Calculated properties

Q: What does rev-vdW-DF2 give for Mg2Al2S5 (magnesium aluminum sulfide) (C2/m) (remark: doubtful)?
A: The effective mass of electrons is 0.44 m0.

Task: estimate the r2SCAN+D4 result for SrZn2P2 (strontium zinc phosphide) (I4/mmm).
Answer: effective mass of electrons 0.27 m0

Q: What does DFT (LDA) give for an isolated sheet of Ga3TeSeS (Cm) (1L)?
A: The effective mass of electrons is 0.18 m0.

Q: What does HSE06+D3(BJ) give for WSSe (Pnma) (remark: doubtful)?
A: The effective mass of electrons is 0.50 m0.

Q: What does DFT-r2SCAN give for ordered SrZn0.75Hg0.25O2 (R-3m)?
A: The effective mass of electrons is 0.59 m0.

Task: estimate the HSE12s result for CsYSnCl6 (P312).
Answer: effective mass of electrons 1.89 m0

Q: What does r2SCAN+D3(BJ) give for VTe2H (R3m)?
A: The effective mass of electrons is 0.66 m0.

Q: What does mTASK give for ZrSn2S6 (zirconium tin sulfide) (P-31m)?
A: The effective mass of electrons is 0.56 m0.

Task: estimate the r2SCAN+rVV10 result for ordered BiOCl0.5Br0.5 (P4mm).
Answer: effective mass of electrons 0.37 m0

Task: estimate the DFT-r2SCAN result for Au2HgO4 (gold mercury oxide) (I41/a).
Answer: effective mass of electrons 0.34 m0

Q: What does DFT-r2SCAN give for PbCd3Se2S2 (Cm)?
A: The effective mass of electrons is 0.37 m0.

Task: estimate the r2SCAN+rVV10 result for Sc2Se3 (scandium selenide) (R-3m).
Answer: effective mass of electrons 0.65 m0

Task: estimate the DFT-HSE06 result for Na2CdSTe (P3m1).
Answer: effective mass of electrons 0.16 m0

Q: What does vdW-DF3-opt1 give for Cs4Ga2H8ClF (I4/mmm)?
A: The effective mass of electrons is 0.48 m0.

Q: What does AK13 give for AlGa4N3As2 (P1)?
A: The effective mass of electrons is 0.15 m0.

Task: estimate the DFT-PBEsol result for CaYLuO4 (calcium yttrium lutetium oxide) (Cmc21).
Answer: effective mass of electrons 0.76 m0

Q: What does HISS give for Ca6S2OCl6 (P-31m)?
A: The effective mass of electrons is 0.73 m0.

Q: What does r2SCAN+D3(BJ) give for Sn3SSe5 (P31m)?
A: The effective mass of electrons is 0.34 m0.

Task: estimate the rev-vdW-DF2 result for ZnCdHgS3 (zinc cadmium mercury sulfide) (Cc).
Answer: effective mass of electrons 0.09 m0

Q: What does TASK give for LiCdHgGaTe4 (I-4)?
A: The effective mass of electrons is 0.18 m0.

Q: What does DFT-PBEsol give for ordered Al0.75Ga0.25Sb0.5As0.5 (Amm2)?
A: The effective mass of electrons is 0.08 m0.

Q: What does DFT-PBEsol give for Ba3SrO3 (R3m) (remark: doubtful: the gap is so narrow that the bands may be inverted)?
A: The effective mass of electrons is 0.28 m0.

Task: estimate the rev-vdW-DF2 result for InGa3TeSe2S (Pm).
Answer: effective mass of electrons 0.10 m0

Task: estimate the DFT-r2SCAN result for KNaZnSe2 (potassium sodium zinc selenide) (C2/c).
Answer: effective mass of electrons 0.24 m0